Ti5TaN6 (space group C2/m); r2SCAN meta-GGA; elongation of the equilibrium shape 1.01; flatness of the equilibrium shape 1; share of the equilibrium shape on its main form of face 67 %; mean surface energy of the equilibrium shape 1.46 J/m²; formation energy of a 5 nm particle -1.675 eV per atom; sphericity of the equilibrium shape 0.81
Bi4ZnO9 (111) surface (space group P2/c); r2SCAN meta-GGA; surface energy 0.56 J/m²
K3BiO3 (space group I-43m); r2SCAN meta-GGA; volume 21.8 Å³ per atom
K2Ca(SeO3)2 (space group R-3m); HSE06 hybrid DFT; theoretical least direct gap 5.85 eV; theoretical band gap with spin-orbit coupling 5.79 eV
sulfuryl azide fluoride (space group Cc); HSE06 hybrid DFT; theoretical least direct gap 6.13 eV
corundum-type Ti2O3 (space group R-3c); r2SCAN meta-GGA; shear modulus 97 GPa; Young's modulus 254 GPa; vs experiment: shear modulus 93.92 GPa (α-Al2O3 type, 300 K, Hill average of single-crystal constants, ultrasonic pulse)
TaSi15B8P8 (10-1) surface (space group C2); r2SCAN meta-GGA (remark: may be polar); surface energy 1.59 J/m²
Hf3Ge (130) surface (space group P42/n); r2SCAN+rVV10; work function 3.77 eV
ScIr2Ga7 (space group I4/mmm); r2SCAN meta-GGA; magnetic moment 0.00 μB per atom
Hf3TiC4 (space group Pm-3m), neutral Va_C defect; r2SCAN meta-GGA; change of the net moment by a vacancy 0.00 μB
TiWP2 (space group Imm2); r2SCAN meta-GGA; shear modulus 120 GPa; Young's modulus 300 GPa
Ca2Zn3Ga5 (space group P-4m2); r2SCAN+rVV10; volume 18.6 Å³ per atom